{"compound": "H interstitial in an amorphous In-Ti mixed oxide (In:Ti = 5:1 by moles of metal)", "system": "charge +1, hydroxyl O bonded to Ti at 2.16 Å and In at 2.20 and 2.30 Å, next O at 1.65 Å from H", "method": "r2SCAN", "remark": "a learned potential made the glass; this method's wavenumbers just missed their lab check", "ω(O-H), harmonic stretch [cm^-1]": 2916, "O–H bond length [Å]": 1.005, "net atomic charge of H from Bader analysis [e]": 0.62}
{"compound": "interstitial H in amorphous In2O3 (in cells of 150 atoms)", "system": "charge +1 (hydroxyl), O–In bond lengths 2.15, 2.23 and 2.24 Å, H to next O 1.73 Å", "method": "r2SCAN", "remark": "a learned potential made the glass; this method's wavenumbers just missed their lab check", "ω(O-H), harmonic stretch [cm^-1]": 3074, "O–H bond length [Å]": 0.998, "net atomic charge of H from Bader analysis [e]": 0.61}